Crystal	Symmetry	System	Functional	Remark	Result
clean Ir(111) surface	-	band of the C-H stretch of CH3 bonded to N (the lower in wavenumber of 2 such; 2 modes per cell) at the reacting site before the step SiMe3* → SiMe2* + Me* (earlier: SiMe3(NMe2) dissociates at its bond to NMe2), 1.0 nm² cell	r2SCAN+rVV10	such values missed their lab check in r2SCAN+rVV10	intensity-weighted ⟨ν̃_harm⟩ 2838 cm-1; ν_anh (Morse estimate) 2673 cm-1; harmonic wavenumber with deuterium substituted for hydrogen 2059 cm-1
ferroelectric orthorhombic hafnium oxide	-	defect pair of nitrogen incorporated on the oxygen sublattice and silicon incorporated on the hafnium sublattice, charge -1, at a 4-fold site of O, C1 symmetry, local vibrational mode: the highest of 3	RPBE at r2SCAN's lattice	its lab check passed, but had no case like this; the structure may be metastable in r2SCAN	vibrational frequency in the harmonic approximation 858 cm-1
OH-terminated α-cristobalite SiO2(101) with 4.9 single Si-OH groups per nm²	-	band of the antisymmetric N-H stretch of NH2 bonded to N and Ru (one mode per cell) at the reacting site after the step O-Ru(EtCp)* + N2H4 → O-Ru(NHNH2)* + EtCpH (earlier: Ru(EtCp)(dmpd) binds at O-H and loses dmpd as Hdmpd; dmpd = 2,4-dimethylpentadienyl), 1.6 nm² cell	rev-vdW-DF2	such values missed their lab check in r2SCAN+rVV10; the product may have lower forms	vibrational frequency in the harmonic approximation 3373 cm-1
otherwise Cl-covered Ge(001)-2×1	-	band of the Ge-H stretch of GeH bonded to three Ge (one mode per cell) at the reacting site after the step SiH4(g) → SiH3* + H* (at the two atoms of one dimer (bare Ge and bare Ge)), 2.6 nm² cell	rev-vdW-DF2	the product may have lower forms	vibrational frequency in the harmonic approximation 2004 cm-1
β-Si3N4(0001) covered with NH2 (6.0 nm⁻²) and NH (6.0 nm⁻²)	-	band of the antisymmetric N-H stretch of NH2 bonded to Si (one mode per cell) at the reacting site after the step N-H* + HfBr4 → N-HfBr3* + HBr, 1.5 nm² cell	rev-vdW-DF2	such values missed their lab check in r2SCAN+rVV10; the product may have lower forms	vibrational frequency in the harmonic approximation 3483 cm-1
wurtzite zinc oxide	-	defect pair of lithium incorporated on the zinc sublattice and silicon incorporated on the zinc sublattice, charge +1, Cs symmetry, local vibrational mode: the 7th highest of 8 found about its light atoms, in a phonon gap	r2SCAN meta-GGA	its lab check passed, but had no case like this; further local modes may be missing	vibrational frequency in the harmonic approximation 334 cm-1; ¹⁸O-labelled mode wavenumber in the harmonic approximation (label replacing one ¹⁶O at 1.66 Å from the Si of the defect) 333 cm-1
wurtzite GaN	P63mc	Mn on Ga's site next to interstitial Be, charge +1, Cs symmetry, local vibrational mode: the 3rd highest of 7, mostly of atoms other than the defect's Be, in a phonon gap	r2SCAN meta-GGA	its lab check passed, but had no case like this	vibrational frequency in the harmonic approximation 517 cm-1
sapphire (alumina)	-	defect pair of carbon incorporated on the aluminum sublattice and lanthanum incorporated on the aluminum sublattice, charge 0, C1 symmetry, local vibrational mode: the 2nd highest of 3	PBEsol at r2SCAN's lattice	its lab check passed, but had no case like this	vibrational frequency in the harmonic approximation 1141 cm-1
A-type lanthanum oxide	-	defect pair of nitrogen incorporated on the oxygen sublattice and a vacancy on the lanthanum sublattice, charge +4, at a 4-fold site of O, C1 symmetry, local vibrational mode: the 3rd highest of 6, mostly of atoms other than the defect's N	r2SCAN meta-GGA	its lab check passed, but had no case like this	vibrational frequency in the harmonic approximation 1076 cm-1; ν̃_harm (¹⁴N → ¹⁵N at the defect's N) 1075 cm-1
cubic cadmium telluride	-	defect pair of chlorine incorporated on the tellurium sublattice and phosphorus incorporated on the tellurium sublattice, charge 0, Cs symmetry, local vibrational mode: the highest of 4, mainly a stretch of Cd-P	r2SCAN meta-GGA	-	vibrational frequency in the harmonic approximation 327 cm-1; harmonic vibrational frequency (64-site supercell, single k-point) 328 cm-1
clean Mo(110) surface	-	band of the rock of CH3 bonded to Ga (the higher in wavenumber of 2 such; one mode per cell) at the reacting site after the step GaMe3 → GaMe2* + Me*, 1.1 nm² cell	rev-vdW-DF2	such values missed their lab check in r2SCAN+rVV10; the product may have lower forms	vibrational frequency in the harmonic approximation 740 cm-1
ordered Hf0.5Zr0.5O2	Pc	defect pair of carbon incorporated on the oxygen sublattice and gallium incorporated on the hafnium sublattice, polar orthorhombic phase, Hf and Zr in alternate (001) planes, charge +3, at a 3-fold site of O, C1 symmetry, local vibrational mode: the 2nd highest of 4	RPBE at r2SCAN's lattice	its lab check passed, but had no case like this; the structure may be metastable in r2SCAN	vibrational frequency in the harmonic approximation 923 cm-1
Ru(0001), with a quarter layer of O in hcp hollows (2×2)	-	band of the Al-C stretch of CH3 bonded to Al and Ru (mixed with the symmetric Ru-O stretch of O bonded to Al and three Ru; Al-C stretch of CH3 bonded to Al; the lower in wavenumber of 2 such; one mode per cell) at the reacting site after the step AlMe3 → AlMe2* + Me*, 1.0 nm² cell	GGA-PBEsol	such values missed their lab check in r2SCAN+rVV10; the product may have lower forms	vibrational frequency in the harmonic approximation 480 cm-1
Si(110) covered with hydrogen except at the reacting site	-	band of the Si-H stretch of SiH bonded to three Si (the higher in wavenumber of 2 such; one mode per cell) at the reacting site after the step SiH3CH3(g) → SiH3* + CH3* (at two bonded surface atoms (bare Si and bare Si)), 1.3 nm² cell	rev-vdW-DF2	the product may have lower forms	vibrational frequency in the harmonic approximation 2105 cm-1
a-InGaZnO4 with 6.9 surface OH sites per nm²	-	band of the O-H stretch of weakly hydrogen-bonded OH bonded to Ga and In (one mode per cell) at the reacting site after the step O-H* + O-SiMe2(NMe2)* → (O)2SiMe2* + HNMe2 (earlier: SiMe2(NMe2)2 binds at O-H and loses NMe2 as HNMe2), 1.2 nm² cell	GGA-PBEsol	such values missed their lab check in r2SCAN+rVV10; one small patch, and a learned potential made the glass; the product may have lower forms	vibrational frequency in the harmonic approximation 3548 cm-1
zinc-blende ZnS(110), with one H2S for each top Zn, a third of them split into SH and H	-	gain peak (mostly the S-H stretch of hydrogen-bonded SH2 bonded to Zn; the higher in wavenumber of 2 such) in the infrared difference spectrum (after less before, reacting groups only, field normal to the surface, 20 cm-1 line width) of the step S-H* + MoO2Cl2 → S-MoO2Cl* + HCl, 1.2 nm² cell	r2SCAN+rVV10	the product may have lower forms	vibrational frequency in the harmonic approximation 2546 cm-1